Calculated properties

- a-InGaZnO₄ surface, OH coverage 6.9 nm⁻², reaction O-H* + WF6 → O-WF5* + HF (first ligand exchange), surface supercell of 1.16 nm²: ωB97M-V//r2SCAN+rVV10 (remark: r2SCAN+rVV10 missed its lab check on barriers; a lower path may exist; one patch of a glass that a learned potential made; other bonds change too) energy barrier measured from the adsorbed state 0.45 eV, ΔE_TS with reactants at infinite separation as reference -1.34 eV, E_a,rev (from adsorbed products) 0.35 eV, overall activation energy, largest rise from any state to a later one, with desorption included 0.88 eV